First-principles data

crystal & system & functional & remark & result \\
\hline
PH3 adsorbed on W(110), with half a layer of O in threefold hollows (2×1) & coverage 0.88 per nm², reacted: split into PH2 (on W) and H (on W), 1 P-H bond opened & vdW-DF2 & not checked against measurements; other products may be lower & reaction energy for chemisorption from the gas, with reaction at the surface (negative = exothermic) -0.91 eV \\
pristine (0001) facet of Co & ordered monolayer of the amine C18H39N (R-NH2 → RNH2*, R = octadecyl), 3.81 molecules per nm², 1 per cell & rev-vdW-DF2 & not checked against measurements & ΔE$_{rxn}$ per molecule (vs uncoated surface + gas, negative if favourable) -2.21 eV; monolayer formation energy per unit area from the uncoated surface and the gas (negative if favourable) -8.4 eV/nm²; work function of the bare surface 5.22 eV \\
amorphous In-Ga-Zn-O (In:Ga:Zn = 4:1:1) & O atom (bonded to 1 In and 2 Ga; 3.12 Å from the defect) at interstitial H (charge +1; as a hydroxyl; nearest metals Ga at 2.5 Å, In at 2.5 Å, In at 2.5 Å, Zn at 2.7 Å and In at 3.3 Å) & HSE06 on r2SCAN geometries & such values missed their lab check; a learned potential made the glass; the sign means little, as η is near 1 & ¹⁷O QCC (C_Q) 4.59 MHz \\
interstitial H at the Σ5 (210)[001] STGB in CaF2-type NiSi$_2$ & one solute atom per 1.30 nm² & r2SCAN & not checked against measurements; the cut leaves faces that lie above the crystal's plain ones & change in ideal work of separation per segregant atom, Rice-Wang thermodynamic model, segregant at its most favourable site on either fracture surface (negative if embrittling) -0.93 eV; change in ideal work of separation per area, solute in its most stable free-surface site on either side -0.11 J m⁻²; fracture-surface segregation energy, lowest over the sites of both surfaces, relative to interstitial solute in bulk NiSi$_2$ (negative = attractive) -2.31 eV \\